Simulation summary

Crystal, Symmetry, Functional, Electronic dielectric constant, RI, Birefringence, R (below E_g), Electronic part of the polarisability (α_el) [Å³ per formula unit]
Ag₃F₈, P2₁/c, HSE06, 3.43, 1.85, 0.476, 0.089, 16.0